Calculations on Ge on C's site next to Mg on C's site in C [Fd-3m] (net spin 0 μB at charge 0 and 1 μB at charge -1) with DD-r2SCAN + one-dimensional multiphonon theory with HSE06 coupling (remark: it has rearranged away from the named sites; the carrier changes its orbital on the way; from an extrapolated curve; such values missed their lab check badly, and real capture can be far faster) yield an electron trapping cross-section at room temperature, direct multiphonon mechanism, trap charge 0 before capture of 1.8e-16 cm².